DFT results

With DFT (r2SCAN), we obtain for MoSiC2 [P-4m2] (at 7.5 GPa) a calculated bandgap of 0.00 eV.
With hybrid DFT (HSE06), we obtain for tetragonal AgBGeS4 [I-4] a calculated density of 3.788 g/cm^3, an average nearest-neighbour interatomic distance of 2.058 angstrom, an a-axis lattice constant of 5.635 angstrom, a c lattice constant of 8.824 angstrom and an average distance from the S site to the atoms in its nearest-neighbour shell of 1.926 angstrom.
With optB88-vdW, we obtain for a two-dimensional (2D) nanosheet of In2O (indium(I) oxide) a lowest zone-center optical phonon frequency (negative if imaginary) of -91.37 1/cm.
With DFT-PBEsol, we obtain for tetragonal Ba2AgCu4Sb3 [P-4m2] a formation enthalpy of -0.44 eV/atom.
Calculations on Zr3Se2Te4 [P-3m1] with rVV10 yield a mean atomic volume of 29.5 A^3/atom.
Calculations on tetragonal NbRu2Ni [P4/mmm] (-3.6% (100) biaxial strain) with SCAN yield a N(E) within ~0.2 eV of EF of 0.790 states/eV per atom and an avg. Fermi velocity vF of 4.393 10⁵ m/s.
With hybrid DFT (HSE06), we obtain for trigonal In5AlP4As2 [P3m1] (+3% biaxial strain in (11-20), no Poisson relaxation) an average nearest-neighbour interatomic distance of 2.570 angstrom, a minimum first-shell coordination distance d_min of In of 2.593 angstrom and a maximum first-shell In–neighbour separation r_max of 2.702 angstrom.
With r²SCAN+rVV10, we obtain for C6Cl6 [P21/c] a mean atomic volume of 17.8 A^3/atom.